Calculated properties

Calculations on Ru(Me-amd)2(CO)2 adsorbed on Ru(0001) precovered with 12.6 Si per nm² (1.59 nm² cell, Me-amd: N,N'-dimethylacetamidinate) with r²SCAN+rVV10//rev-vdW-DF2 (remark: the same calculation in rev-vdW-DF2 missed its lab check on clean surfaces; the surface itself rearranges; an adsorbed state may be short-lived; the layer has a lower arrangement that the search missed; the search may have missed a lower arrangement of the layer; the clean surface was searched harder than the layer; it binds differently on the clean surface) yield a change in adsorbate binding energy from the clean surface (positive = weakened, negative = strengthened) of 4.52 eV. Calculations on Ti(CH3)Cl3 adsorbed on Al-terminated γ-TiAl(110) precovered with 17.5 Al per nm² (in-plane cell area 1.37 nm²) with RPBE//rev-vdW-DF2 (remark: the same calculation in rev-vdW-DF2 missed its lab check on clean surfaces; it binds differently on the clean surface) yield a change in adsorbate binding energy from the clean surface (positive = weakened, negative = strengthened) of 1.36 eV.